crystal  symmetry  system  method  remark  result  experiment
tetragonal NiCoTiSi$_6$  No. 107  -  DFT-LDA  -  elastic constant C33 245.9 GPa; elastic constant C44 115.8 GPa  -
2H-WTe$_2$  No. 194  ultrathin sheet, number of layers: 2  HSE06 hybrid DFT  -  calculated smallest direct gap 1.537 eV  -
trigonal NbTaC$_2$ (10$\bar{1}$0) surface  No. 164  film 10.8 angstroms in thickness  GGA-PBEsol  -  work function 4.64 eV  -
AuAg3  P63/mmc  (0001) surface, 7.1 Å film  DFT-LDA  doubtful  density of states within about 0.2 eV of the Fermi level 0.476 states/eV per atom  -
ZnPS3  C2/m  -  PBE+D3(BJ)  -  volume 19.3 Å³ per atom  -
Mo3CrN4  P-3m1  (10-10) surface, 7.4 Å film  GGA-PBE  doubtful  mean distance to the nearest neighbour 2.064 Å; distance between the film's outermost nuclei 6.339 Å; shortest distance between two atoms 1.929 Å  -
tetragonal FeRuTaSc (110) surface  No. 99  film 4.4 angstroms in thickness  GGA-PBEsol  -  mean distance to the nearest neighbour 2.459 Å; distance between the film's outermost nuclei 2.517 Å; shortest distance between two atoms 2.358 Å  -
monoclinic In$_2$Te$_2$S  No. 8  -  DFT-LDA  -  volume 30.4 Å³ per atom  -
monoclinic Ga$_5$InAs$_2$PSb$_3$  No. 8  -  GGA-PBE  -  density 5.133 g/cm³; mean distance to the nearest neighbour 2.545 Å; lattice constant a 14.11 Å; lattice constant b 4.254 Å; lattice constant c 12.02 Å; β of the conventional cell 115.2 °  -
orthorhombic Ni$_2$Pt (001) surface  No. 71  film 3.9 angstroms in thickness  GGA-PBE  -  density of states within about 0.2 eV of the Fermi level 1.786 states/eV per atom; spin polarisation near the Fermi level -72.10 %; largest spin moment on one atom 0.889 μB  -
body-centered cubic Nb (111) surface  -  film 4.8 angstroms in thickness  GGA-PBE  -  work function 3.66 eV  work function = 4.36 eV (bcc, single crystal, (111) face)
orthorhombic SnTiO$_4$  No. 65  -  MACE-MPA-0+D3(BJ) (machine-learned potential)  -  formation energy -2.55 eV per atom  -
cubic Pb$_3$SnTe$_4$  No. 221  -  r²SCAN+rVV10  -  shear modulus (Hill average) 28.11 GPa; Young's modulus (Hill average) 69.88 GPa; highest zone-centre vibration of the computed cell 82.16 cm⁻¹; Poisson's ratio (Hill average) 0.243; longitudinal speed of sound in a polycrystal 3.274 km/s; transverse speed of sound in a polycrystal 1.908 km/s  -
orthorhombic Al$_9$Ta$_2$Ti  No. 69  -  EAM (force field)  -  volume 17.3 Å³ per atom  -
rhombohedral In$_2$CTe  No. 160  indium-site zinc (3-fold site), 25% Zn-doped  GGA-PBEsol  -  lattice constant a 3.806 Å; lattice constant c 21.80 Å; mean distance from the doped site to its 3 nearest neighbours 2.204 Å; change in volume per atom -6.525 %  -
hexagonal NbS  No. 187  -  optB88-vdW  -  calculated band gap 0.00 eV  -